Simulation summary

## Zn diffusion along the coincidence interface of Cu(111) with Si-terminated 3C-SiC(111), matched at 13:9 surface cells, rotated by 13.9°, SiC strained by -1.4% and -1.4%
r2SCAN results
remark: this method missed its lab check; an idealized interface
relative energy of substitutional Zn, referenced to the most stable Zn state there: 0.00 eV
energy of substitutional Zn paired with an Cu-site vacancy, relative to the lowest-energy Zn state there: 0.89 eV

## diffusion of zinc along a Σ7 (321)[-111] symmetrical tilt grain boundary in face-centered cubic rhodium
PBEsol results
remark: the same calculation in r2SCAN missed its lab check
relative energy of substitutional Zn, referenced to the most stable Zn state there: 0.00 eV
energy of substitutional Zn paired with an Rh-site vacancy, relative to the lowest-energy Zn state there: 0.98 eV
interstitial or interstitialcy Zn defect energy, with the most stable Zn state there as zero: 1.15 eV